First-principles data

Within rev-vdW-DF2//r2SCAN+rVV10, the etch step *AlF2 + HF(g) → *AlF2-F + H (on 1 O) (HF splitting its H-F bond) on fluorinated α-Al2O3(0001), with 5.1 terminal F and 5.1 bridging F per nm² (1.37 nm² surface cell) (remark: not checked against measurements; other bonds change too) is found to have an energy of the same dissociation (from the separated reactants to its lowest product found, which may be bonded otherwise than in the equation) of -0.64 eV.